the gas-phase reaction WCl3 → WCl2 + Cl was studied in a collision-limit estimate on ωB97M(2)//PBE0-D3(BJ) (remark: not checked against measurements; a ground state's spin is unsure), where its common logarithm of an upper bound on the high-pressure-limit rate constant in s⁻¹ at 200 °C equals -30.4, its common logarithm of an upper bound on the high-pressure-limit rate constant in s⁻¹ at 300 °C equals -22.1 and its common logarithm of an upper bound on the high-pressure-limit rate constant in s⁻¹ at 400 °C equals -16.3.
An O atom (bonded to H and C, and to Hf of the surface; donating an H bond to O) of intact adsorbed EtOH on hydroxylated m-HfO2(-111) with terminal and bridging OH coverages of 2.3 and 2.3 nm⁻² (θ = 0.76 nm⁻²) was studied in HSE06 ΔSCF on r²SCAN+rVV10 geometries (remark: not checked against measurements), where its core-level O 1s binding-energy shift (relative to O bonded to H and C in gaseous EtOH) equals -0.93 eV.
Iridium on a lattice site in diamond-cubic germanium in Fd-3m, no. 227 (dopant-favourable growth limit, (Δμ_Ir, Δμ_Ge) = (-0.8, 0) eV with respect to the elements) was studied in r²SCAN with HSE06 band edges (remark: an unsure finite-size correction; not checked against measurements), where its defect formation energy ΔHD,q (q = +1, EF = EV) equals 1.51 eV, its defect formation energy ΔHD,q (q = 0, EF = EV) equals 1.64 eV, its defect formation energy ΔHD,q (q = -1, EF = EV) equals 2.08 eV, its defect formation energy ΔHD,q (q = -2, EF = EV) equals 2.96 eV and its defect formation enthalpy with the Fermi energy at midgap equals 1.64 eV.
adsorbed SiCl2I on silicon-terminated MoSi2(10-11) (hexagonal polymorph) was studied in rev-vdW-DF2 (remark: the surface itself rearranges; some starts fell apart, so it may be short-lived), where its total net Bader charge summed over the adsorbate atoms equals -0.34 e, its work function change upon adsorption at one adsorbate per 1.07 nm² equals -0.24 eV and its ω_max of the adsorbate (harmonic) equals 518 cm-1.
Within RPBE//rev-vdW-DF2, HF* → F* + H* on CO-precovered Ru(0001) (3.9 CO/nm²) (supercell area of 1.02 nm²) (remark: it binds differently on the clean surface) is found to have a coverage-induced shift of the transition-state energy from its clean-surface value, both relative to the gas phase of 0.06 eV.
Within transition-state theory on HSE06-D3(BJ)//r²SCAN+rVV10, the ligand transfer F* + GeCl4 → Cl* + GeFCl3, which hands Cl to a top Zn atom (originally bonded to 4 F and 1 O) on fluorinated wurtzite ZnO(10-10) with 11.9 F/nm² (1.34 nm² supercell) (remark: r2SCAN+rVV10 missed its lab check on barriers; the surface is metastable, as it has a lower form) is found to have a log10 r (r in s⁻¹ per free site) from the gas phase at 1 Torr, 150 °C of 0.2, a log10 r (r in s⁻¹ per free site) from the gas phase at 1 Torr, 250 °C of 0.4, a log10 r (r in s⁻¹ per free site) from the gas phase at 1 Torr, 350 °C of 0.5, a log10 of the kinetic constant in s⁻¹ for the adsorbed molecule passing over the barrier at 150 °C of 5.1, a log10 of the kinetic constant in s⁻¹ for the adsorbed molecule passing over the barrier at 250 °C of 6.4 and a log10 of the kinetic constant in s⁻¹ for the adsorbed molecule passing over the barrier at 350 °C of 7.3.
An O atom (neighbours Ga at 1.88 Å (which has 4 O), Zn at 2.03 Å (4 O), Zn at 2.05 Å (4 O); 3.58 Å from the defect) at an O vacancy (charge +2; the missing O was bonded to 1 In and 2 Ga; nearest metals In at 1.8 Å, Ga at 2.1 Å, Ga at 2.9 Å, Zn at 3.2 Å and Ga at 3.3 Å) in amorphous oxide with a metal composition of In:Ga:Zn = 1:2:1 (1 eV broadening, energies calibrated against the measured ZnO peak) was studied in r²SCAN with a full core hole (remark: such values missed their lab check; a learned potential made the glass), where its oxygen K-edge XAS onset (0.25 Mb cross-section threshold) equals 532.37 eV, its centroid energy of the O K-edge absorption spectrum between 528 and 548 eV equals 538.26 eV, its O K-edge NEXAFS peak position (1st of 3) equals 534.1 eV, its hν at the 2nd of 3 O K-edge absorption maxima equals 537.7 eV and its O K-edge XANES peak position (peak 3 of 3) equals 544.2 eV.
the surface reaction SiClF_ads → SiF_ads + Cl_ads on Ti5Si3(0001), Si/Ti termination was studied in optB88-vdW//rev-vdW-DF2 (remark: the same calculation in rev-vdW-DF2 missed its lab check; the program warned about an electronic state; the barrier may be too low, as DFT didn't follow the whole path), where its activation barrier relative to the adsorbed reactant equals 0.48 eV.